Task: estimate the r2SCAN result for cubic FeCo4Al3(211) [Im-3m, No. 229].
Answer: work function 4.63 eV